With G0W0@r²SCAN, with the vacuum from r²SCAN, we obtain for the (110) surface of MgGa2SiN4 [I-42m] (remark: from the mean of two faces 0.9 eV apart) a depth of the G0W0 conduction band minimum below the vacuum level at the most stable surface of 2.62 eV and an IP (G0W0, most stable surface) of 7.24 eV.

With r²SCAN+U, we obtain for monoclinic Ba₁₆Mn₇VO₃₂ [C2/m, No. 12] a shear modulus μ of 47 GPa and a modulus of elasticity of 122 GPa.

With r²SCAN+rVV10, we obtain for the (0001) facet of 2H-VTe₂ an IP of 5.34 eV.

With DFT (r2SCAN), we obtain for MgZnS2 [P-4m2] a crystal density of 3.03 g/cc, a decomposition energy (negative if stable) of 29 meV per atom and a cohesive energy of 3.56 eV per atom.

Calculations on orthorhombic Gd₂In₃Sn₃ [Pmmm, No. 47] with r²SCAN+rVV10 yield a crystal density of 8.42 g/cc, a decomposition energy (negative if stable) of 6 meV per atom, a cohesive energy of 3.89 eV per atom and a density of states at the Fermi energy of 0.41 per eV per atom.

Calculations on orthorhombic ZrGa [Cmcm, No. 63] with RPA on RPBE's orbitals, for r²SCAN's lowest face yield an E_surf (RPA) of 1.75 J m⁻².

Calculations on orthorhombic PrTeI [Pmmn, No. 59] with hybrid DFT (HSE06) yield a ΔHf of -1.69 eV per atom.

Calculations on monoclinic Ti₈Si [C2/m, No. 12] (ISPIN = 1) with DFT (r2SCAN) yield a crystal density of 4.70 g/cc, a cohesive energy of 4.81 eV per atom and a density of states at the Fermi energy of 0.66 per eV per atom.